Simulation summary

Task: estimate the ωB97X-D3(BJ) result for the TS of the ligand exchange MoF6(g) + AlH(CH3)2(g) → MoHF5(g) + Al(CH3)2F(g) (singlet pathway, elementary step 1 of 2).
Answer: molybdenum–fluorine distance for the bond that the reaction cleaves 1.90 Å, Mayer bond order of the reaction's scissile Mo–F bond 0.64, aluminum–hydrogen distance for the bond that the reaction cleaves 1.61 Å, Mayer bond order of the reaction's scissile Al–H bond 0.84, r(Mo–H) for the bond made in the reaction 3.02 Å and Mayer bond order (MBO) of the Mo–H bond created during the reaction 0.11

Q: What does BEEF-vdW on rescaled rev-vdW-DF2 geometries give for the N adatom on Ta(110) (nitrogen coverage of 1.6 nm⁻², most stable position) (remark: the same calculation in rev-vdW-DF2 missed its lab check on pure metals)?
A: The N chemisorption energy (gas ref. NH3 − 3/2 H2, exothermic negative) is -1.94 eV.

Task: estimate the HSE06 (partly with r2SCAN force constants) + T-matrix and Boltzmann transport result for Sn-site As in cassiterite (SnO2) (charge state +1, free-carrier scattering neglected, defect concentration 1 × 10²⁰ cm⁻³, directionally averaged) (remark: the same calculation in r2SCAN missed its lab check on dopants that give free carriers; the defect's scattering is probably a little low).
Answer: phonon thermal conductivity at 200 K 64.4 W m-1 K-1, phonon thermal conductivity at 400 K 29.9 W m-1 K-1 and phonon thermal conductivity at 600 K 19.5 W m-1 K-1

Q: What does GGA-PBEsol give for wurtzite GaN with 33.3% In on the cation sublattice ((0001) film, -2% biaxial strain, Ga32In16N48 SQS cell, homogeneous polarization switching via the h-BN-like structure) (remark: not checked against measurements)?
A: The transition-state energy for polarization switching, relative to the initial polar state is 578.4 meV per formula unit, the ΔE(reversed − initial), same dopant site occupancy is 0.1 meV per formula unit and the spontaneous polarization P_s (half the switched charge along c) is 132.4 μC/cm².

Task: estimate the CCSD(T)//ωB97X-D3(BJ) result for the appearance of F⁺ from gaseous TiF(NH2) under electron impact (co-products: Ti(NH2) + 2 e⁻) (remark: not checked against measurements).
Answer: thermochemical onset at 0 K 23.96 eV

Task: estimate the ωB97X-D3(BJ) result for the encounter complex for gas-phase conversion of IrF6 and Si2H6 into IrHF5 and SiH3SiH2F by ligand exchange (S = 3/2).
Answer: iridium–fluorine distance for the bond that the reaction cleaves 1.98 Å, Mayer bond order of the reaction's scissile Ir–F bond 0.49, silicon–hydrogen distance for the bond that the reaction cleaves 1.48 Å, Mayer bond order of the reaction's scissile Si–H bond 0.96, r(Ir–H) for the bond made in the reaction 3.38 Å and Mayer bond order (MBO) of the Ir–H bond created during the reaction 0.00

Q: What does r²SCAN give for an O atom (bonded to 2 In and 2 Zn; 3.02 Å from the defect) at interstitial H (charge -1; as a hydroxyl; nearest metals Zn at 2.4 Å, Zn at 2.4 Å, Ga at 3.1 Å, In at 3.4 Å and Ga at 3.4 Å) in non-crystalline In–Ga–Zn oxide with [In]:[Ga]:[Zn] = 1:1:4 (remark: such values missed their lab check; a learned potential made the glass; metals trap two of the electrons, and in HSE06 such forms are almost never as stable as charge +1)?
A: The NQCC C_Q for ¹⁷O is -3.06 MHz and the electric-field-gradient (EFG) asymmetry η is 0.71.

Q: What does LAK on r2SCAN geometries give for an O atom (bonded to 1 In, 2 Ga and 1 Zn at 1.91 to 2.15 Å) in amorphous InGaZnO4 (cooled at 270 K/ps) (defect-free, quenched sample 6) (remark: such values missed their lab check; a learned potential made the glass)?
A: The NQCC C_Q for ¹⁷O is -2.49 MHz.

Q: What does HSE06 on r2SCAN+rVV10 geometries give for monoclinic (P21/c) ZrO2 with Y on 3.12% of the cation sites, Ga on 3.12% of the cation sites and compensating vacancies on 1.56% of the O sites (stress-free, one quasi-random Zr30YGaO63 cell) (remark: not checked against measurements)?
A: The total energy difference with respect to the polar Pca2_1 polymorph is -56.8 meV per formula unit.

Task: estimate the r²SCAN result for a Zn substitutional in cubic diamond (C) (most stable configuration of each charge state) (remark: the spin is unsure).
Answer: P_min (q = 0), lowest principal value of the elastic dipole tensor P_ij (P > 0 for expansion) 24.1 eV, median of the three elastic dipole tensor eigenvalues for the defect with charge 0 (positive when the crystal tends to expand) 24.5 eV and P_1 in the 0 charge state (elastic dipole principal values ordered P_1 ≥ P_2 ≥ P_3, positive for dilatation of the crystal) 36.3 eV

Q: What does transition-state theory on optB88-vdW//r2SCAN+rVV10 give for the reaction [CH3O3S]* + MoO2Cl2 → Cl* + [CH3O3S]MoO2Cl* at a full inhibitor layer of methanesulfonic acid (bound by MeSO3H → CH3SO3* + ½ H2; 5.9 per nm²) on Mo (110), bare (1.54 nm² slab cell, gas phase at 10 Pa) (remark: not checked against measurements; the top may be a constrained point on the way into the layer; with estimated vibrations)?
A: The log10 of the rate constant from the adsorbed state in s⁻¹ at 400 °C is -1.8.

Task: estimate the rev-vdW-DF2 result for dissociation of adsorbed SiHCl2 into SiCl2* and H* on Si-terminated C54 TiSi2(111) (remark: not checked against measurements).
Answer: surface reaction energy ΔE, each adsorbate in its own cell -0.12 eV

Task: estimate the dielectric-dependent r2SCAN hybrid on r2SCAN geometries result for the basal 30° Shockley partial in SiC (P63mc) (4H polytype, Burgers vector 1/3⟨1-100⟩, line along ⟨11-20⟩, glide plane (0001), core structure: shuffle set, without the glide set's core column, dipole array with cores 17 Å apart) (remark: the same calculation in HSE06 missed its lab check; the cell has little or no gap, so it may not be converged; bands overlap or are partly filled).
Answer: highest occupied level relative to the bulk VBM, over both cores (bulk band gap 3.51 eV) 1.43 eV and LUMO energy above the bulk valence-band edge, both cores considered, with a bulk bandgap of 3.51 eV 1.96 eV

Task: estimate the ωB97X-D3(BJ) result for gaseous GeCl2(OH)2⁻ (doublet, anion of: dichlorodihydroxygermane).
Answer: min. Ge-Cl distance (centre to ligand) 2.292 Å, largest Ge–Cl separation between centre and ligand 2.495 Å, germanium–oxygen distance (centre to ligand) 1.806 Å, angle Cl-Ge-Cl 165 degrees, minimum Cl-Ge-O angle 91 degrees and maximum Cl-Ge-O angle 97 degrees

Task: estimate the ωB97M-V/C-PCM//B3LYP-D4 result for the aq. reaction producing H2O + InCl2(OAsH2)(H2O) from H2O2 + InCl2(AsH2)(H2O) (undissociated species, c = 1 mol/L, pure H2O as implicit solvent only) (remark: checked against only a few measurements).
Answer: free-energy change ΔG from reactants to products at 25 °C -243.9 kJ/mol

Q: What does rev-vdW-DF2 give for adsorbed HCHO on Co/Si-terminated CoSi(100)?
A: The zero-point energy change on adsorption (ΔZPE) is 0.06 eV, the net adsorbate charge (Bader partitioning of the electron density) is -0.93 e, the adsorbate-induced work function change, one adsorbate per 1.17 nm² is 0.01 eV and the upper end of the adsorbate's harmonic vibrational spectrum is 2993 cm-1.

Task: estimate the r²SCAN result for Hf-site Rh in HfZrO4 (#7) (ordered alloy, lowest-energy configuration for each charge state) (remark: the supercell may bias an open shell's anisotropy; not checked against measurements).
Answer: dE_f/dε for biaxial strain in the (001) plane, tension positive, q = 0 1 meV/% and strain derivative of the defect formation energy under uniaxial tension along [100], charge state 0 -24 meV/%

Q: What does r²SCAN give for Zn and Sn co-doped wurtzite AlN (8.33% and 8.33% of cation sites, respectively) (0 GPa, Al40Zn4Sn4N48 quasirandom supercell, single configuration)?
A: The open-circuit LA velocity along c, v_L^D is 9.77 km s⁻¹.

Task: estimate the ωB97M-V/SMD//B3LYP-D4 result for the reaction of water with SiH2(SiH3)-Cl (a cluster model for silicon previously etched with a halogen) that breaks the Si-Cl bond in aqueous solution (pure water, 3 explicit water molecules added, via the associative pathway) (remark: this method missed its lab check; no saddle was found, so a constrained structure stands in for it).
Answer: electronic energy of the first transition state (Si-O bond formation) relative to the separated reactants -14.9 kJ/mol

Task: estimate the transition-state theory on rev-vdW-DF2//r2SCAN+rVV10 result for the etch step *WBr2 + *Br → WBr3(g) (the W is an adatom, and takes Br from the terrace) on W(110) with 3.5 Br per nm² on its terrace (1.13 nm² cell) (remark: not checked against measurements; the products lie above the transition state).
Answer: log10 of the first-order rate constant k (s⁻¹) for crossing the barrier at 25 °C -5.6, log10 of the first-order rate constant k (s⁻¹) for crossing the barrier at 250 °C 2.3 and log10 of the first-order rate constant k (s⁻¹) for crossing the barrier at 600 °C 6.4

Task: estimate the r²SCAN result for Ir on Ga's site in wurtzite GaN (P63mc) (net spin 1 μB at charge +1 and 2 μB at charge 0) (remark: such values missed their lab check).
Answer: emission linewidth at 0 K for hole capture by the 0 charge state 0.34 eV

Q: What does r²SCAN give for TaN (P-6m2) (WC-type structure, in shear on (10-11) along [-12-10], other stresses relaxed)?
A: The deformation energy (21% strain in shear) is 291.7 meV/atom.

Task: estimate the HSE06 on r2SCAN+rVV10 geometries result for a 5-layer stack of MoS2 in AbA BcB AbA BaB CbC stacking (sites lettered from the bottom, anions in capitals) (remark: not checked against measurements).
Answer: average electrostatic potential at the atoms of layer 2 relative to those of layer 1 (layers numbered from the bottom) -42.4 mV, average electrostatic potential at the atoms of layer 3 relative to those of layer 2 (layers numbered from the bottom) 49.9 mV, average electrostatic potential at the atoms of layer 4 relative to those of layer 3 (layers numbered from the bottom) 0.6 mV and average electrostatic potential at the atoms of layer 5 relative to those of layer 4 (layers numbered from the bottom) 43.7 mV

Q: What does r²SCAN give for decohesion between adjacent (111) planes in CdTe (#216) (cleaved between atomic layers 2.84 Å apart, one surface Cd-terminated and the other Te-terminated) (remark: not checked against measurements; may depend on the slab's thickness)?
A: The ideal work of separation to form two surfaces relaxed with (1×1) periodicity is 1.44 J m⁻², the unrelaxed cleavage energy (total for both faces) is 1.60 J m⁻² and the rigid separation energy per cut bond is 1.86 eV.